DFT results

monoclinic HfO2 in P21/c, C on O's site, charge +1, spin 1/2, on the O site with 3 Hf at a mean 2.08 Å, about C1 symmetry, nucleus: O with 3 Hf at 2.04 to 2.10 Å, 2.76 Å from the atom with the most spin; r2SCAN on HSE06 geometries (remark: the sign means little, as η is near 1); ¹⁷O NQCC -0.73 MHz
low quartz (silicon dioxide), O_i–Sn_Si pair, charge +2, spin 1, about C1 symmetry, nucleus: O with 2 Si at 1.61 to 1.62 Å, 2.59 Å from the atom with the most spin; r2SCAN on HSE06 geometries; ¹⁷O NQCC -5.15 MHz; Voronoi spin population of the atom 0.016 electrons
α-aluminum oxide in R-3c, V_Al–C_Al pair, charge +2, spin 2, about C1 symmetry, nucleus: O with 3 Al at 1.89 to 1.98 Å, with the most spin, mean of 2 alike; r2SCAN on HSE06 geometries (remark: the ground state is unsure); ¹⁷O NQCC -10.7 MHz; Voronoi spin population of the atom 0.703 electrons
InGaZnO4 in P2/m, N on O's site next to a vacancy of Zn, Ga and Zn ordered in rows, charge -2, spin 1/2, on the O site with 2 Ga and 2 Zn at a mean 2.03 Å, about Cs symmetry, nucleus: O with 2 Ga at 1.82 Å and 1 Zn at 2.15 Å, 3.09 Å from the atom with the most spin; r2SCAN on HSE06 geometries; ¹⁷O NQCC -5.22 MHz; Voronoi spin population of the atom 0.008 electrons